* SiBrI$_{3}$_ads → SiI$_{3}$_ads + Br_ads on silicon-terminated TaSi$_{2}$(10$\bar{1}$2): RPBE//rev-vdW-DF2 (remark: not checked against measurements) reaction energy (each species adsorbed separately) -1.19 eV
* clean (110) surface of molybdenum, reaction [C5H7O2]* + Ru(tmm)(CO)3 → [C5H7O2]Ru(tmm)(CO)2* + CO (Ru(tmm)(CO)3 = tricarbonyl(trimethylenemethane)ruthenium) at a full inhibitor layer of acetylacetone (enol) (bound by Hacac → C5H7O2* + ½ H2; 3.3 per nm²), 1.54 nm² cell: rev-vdW-DF2//r2SCAN+rVV10 (remark: not checked against measurements) reaction energy (from the separated reactants to the adsorbed products) 2.31 eV, reaction energy (from the separated reactants to the separated products) 2.33 eV